Task: estimate the HSE06 on r2SCAN geometries result for an O atom (bonded to 2 In and 1 Ga at 1.86 to 2.26 Å) in amorphous InGaZnO4 (cooled at 270 K/ps) (defect-free, quenched sample 5) (remark: such values missed their lab check; a learned potential made the glass).
Answer: quadrupole coupling C_Q of ¹⁷O 5.38 MHz